Computed values

- intermediate of the gas-phase silylation Ir(CH2CHCHCH2)Cp + SiH4 → Ir(CH2CHCHCH2)(SiH3) + CpH, singlet, whose only reacting bonds are the old Ir-C and the new Ir-Si: ωB97X-D3(BJ) S_rel (298 K, 1 bar, separated reactants as zero) -127.3 J/(mol K), length of the additional Ir-H bond between the two reactants 1.58 angstrom, Ir–H Mayer BO (additional inter-reactant bond) 0.80, Hirshfeld fragment charge (first reactant) 0.16 e
- gas-phase WF6···AlI3 adduct formed prior to ligand exchange to WF5I and AlFI2, singlet: ωB97X-D3(BJ) S_rel (298 K, 1 bar, separated reactants as zero) -145.7 J/(mol K), Hirshfeld fragment charge (first reactant) 0.25 e
- the reactant complex of the gas-phase reaction Hf(N(CH3)2)4 + Si(NH2)4 → Hf(NHSi(NH2)3)(N(CH3)2)3 + HN(CH3)2, singlet; second reactant: a molecular model of an amino group; surface modeled: silicon nitride: ωB97X-D3(BJ) S_rel (298 K, 1 bar, separated reactants as zero) -237.2 J/(mol K), length of the additional Hf-N bond between the two reactants 2.42 angstrom, Hf–N Mayer BO (additional inter-reactant bond) 0.39, length of the additional N-Si bond between the two reactants 2.00 angstrom, N–Si Mayer BO (additional inter-reactant bond) 0.70, Hirshfeld fragment charge (first reactant) -0.06 e
- the reactant complex of the gas-phase protolysis SiH2Cl2 + (CH3)2NNH2 → SiHCl2NHN(CH3)2 + H2, singlet: ωB97X-D3(BJ) S_rel (298 K, 1 bar, separated reactants as zero) -169.8 J/(mol K), Hirshfeld fragment charge (first reactant) -0.22 e
- reactant complex of the gas-phase oxidative addition Ru(CH3)Cp(CO) + NH3 → RuH(CH3)(NH2)Cp(CO), singlet: ωB97X-D3(BJ) S_rel (298 K, 1 bar, separated reactants as zero) -150.8 J/(mol K), Hirshfeld fragment charge (first reactant) -0.23 e
- intermediate of the gas-phase oxidative addition Ir(acac)(CO) + CH4 → IrH(acac)(CH3)(CO), singlet, with both the old and the new bonds; acac: acetylacetonate: ωB97X-D3(BJ) S_rel (298 K, 1 bar, separated reactants as zero) -130.7 J/(mol K), Hirshfeld fragment charge (first reactant) -0.12 e
- the reactant complex of the gas-phase abstraction TiCl4 + H → TiCl3 + HCl, doublet: ωB97X-D3(BJ) S_rel (298 K, 1 bar, separated reactants as zero) -55.3 J/(mol K), Hirshfeld fragment charge (first reactant) -0.02 e, excess of spin-up over spin-down electrons on the first reactant's atoms 0.04
- the product complex of the gas-phase ligand exchange MoO2F2 + Al(C2H5)3 → MoO2(C2H5)F + Al(C2H5)2F, singlet: ωB97X-D3(BJ) S_rel (298 K, 1 bar, separated reactants as zero) -190.1 J/(mol K), length of the additional O-Al bond between the two reactants 1.91 angstrom, O–Al Mayer BO (additional inter-reactant bond) 0.56, Hirshfeld fragment charge (first reactant) -0.12 e
- the reactant complex of the gas-phase oxidative addition RhCl(CO)2 + HI → RhHClI(CO)2, singlet: ωB97X-D3(BJ) S_rel (298 K, 1 bar, separated reactants as zero) -140.2 J/(mol K), Hirshfeld fragment charge (first reactant) -0.23 e
- intermediate formed when Si2H6 oxidatively adds to Pt(CH3)2 in the gas phase to afford Pt(SiH3)2(CH3)2, singlet, with both the old and the new bonds: ωB97X-D3(BJ) S_rel (298 K, 1 bar, separated reactants as zero) -171.0 J/(mol K), length of the shorter additional bond between the reactants (Pt-H) 1.77 angstrom, Mayer bond order of the shorter additional Pt-H bond between the two reactants 0.32, r(Pt-H) for the longer additional inter-reactant bond 1.78 angstrom, Mayer bond order of the longer additional Pt-H bond between the two reactants 0.32, Hirshfeld fragment charge (first reactant) -0.04 e
- the reactant complex of the gas-phase ligand exchange Al(CH3CH(CH3)O)(CH3)2 + AlH3 → AlH(CH3)2 + AlH2(CH3CH(CH3)O), singlet: ωB97X-D3(BJ) S_rel (298 K, 1 bar, separated reactants as zero) -177.1 J/(mol K), length of the additional Al–Al bond between the two reactants 2.57 angstrom, Mayer bond order for the extra Al-Al bond linking the two reactants 0.29, length of the additional C-Al bond between the two reactants 2.11 angstrom, C–Al Mayer BO (additional inter-reactant bond) 0.64, Hirshfeld fragment charge (first reactant) 0.07 e
- gas-phase Ga(CH3)3···AlH(CH3)2 adduct formed prior to ligand exchange to GaH(CH3)2 and Al(CH3)3, singlet: ωB97X-D3(BJ) S_rel (298 K, 1 bar, separated reactants as zero) -197.4 J/(mol K), length of the additional Ga-Al bond between the two reactants 2.55 angstrom, Ga–Al Mayer BO (additional inter-reactant bond) 0.22, length of the additional Ga-C bond between the two reactants 2.19 angstrom, Ga–C Mayer BO (additional inter-reactant bond) 0.52, Hirshfeld fragment charge (first reactant) 0.05 e
- pre-reaction adduct of MoOF4 with the OSiH2OSiH2OSiH2OSiH2 ring en route to MoO(OSiH2OSiH2OSiH2OSiH2F)F3 in the gas phase, singlet; second reactant: a molecular model of a siloxane ring of four Si; surface modeled: silica: ωB97X-D3(BJ) S_rel (298 K, 1 bar, separated reactants as zero) -188.1 J/(mol K), Hirshfeld fragment charge (first reactant) 0.00 e
- the reactant complex of the gas-phase ligand exchange SiHCl3 + Al(N(CH3)2)3 → SiHCl2N(CH3)2 + Al(N(CH3)2)2Cl, singlet: ωB97X-D3(BJ) S_rel (298 K, 1 bar, separated reactants as zero) -182.0 J/(mol K), length of the additional Si-Al bond between the two reactants 2.71 angstrom, Si–Al Mayer BO (additional inter-reactant bond) 0.18, length of the additional H-Al bond between the two reactants 1.69 angstrom, H–Al Mayer BO (additional inter-reactant bond) 0.51, Hirshfeld fragment charge (first reactant) -0.14 e
- the reactant complex of the gas-phase abstraction In(CH3)3 + H → In(CH2)(CH3)2 + H2, doublet: ωB97X-D3(BJ) S_rel (298 K, 1 bar, separated reactants as zero) -82.4 J/(mol K), length of the additional In-H bond between the two reactants 1.74 angstrom, In–H Mayer BO (additional inter-reactant bond) 0.93, Hirshfeld fragment charge (first reactant) 0.17 e, excess of spin-up over spin-down electrons on the first reactant's atoms 0.99
- exit-channel complex of the gas-phase GaF3 + Si2H6 → GaHF2 + SiH3SiH2F ligand exchange, singlet: ωB97X-D3(BJ) S_rel (298 K, 1 bar, separated reactants as zero) -140.1 J/(mol K), Hirshfeld fragment charge (first reactant) -0.16 e